Computed values

r2SCAN+rVV10 predicts that the etch step (*Si)3Si(OH) + HBr(g) → (*Si)3SiBr + H2O(g) (HBr replacing OH) on OH-passivated Si(111) with one OH per outermost Si atom (1.15 nm² slab model) (remark: its k-points omit Γ, so the gap may be too wide) has a highest occupied level of the slab (before the step, relative to vacuum) of -4.56 eV, a lowest unoccupied level of the slab (before the step, relative to vacuum) of -3.26 eV, a highest occupied level of the slab (after the step, with any gaseous product gone, relative to vacuum) of -4.81 eV and a lowest unoccupied level of the slab (after the step, with any gaseous product gone, relative to vacuum) of -3.51 eV.